DFT results

When a C atom (bonded to H and 2 C, and to Ti of the surface) of intact adsorbed MgCp2 on bare C54-TiSi2(001) (coverage 0.64 per nm²) is calculated with r2SCAN+rVV10 (remark: the thin slab distorts; the surface is metastable, as it has a lower form; partly dissociated, with a bond stretched by over 18%), the C–H bond length is 1.09 Å, the bonded C–C distance is 1.42 Å, the adsorbate–substrate bond distance d(C–Ti) is 2.40 Å and the height above the topmost non-hydrogen atom of the adsorbate-free surface is 2.5 Å.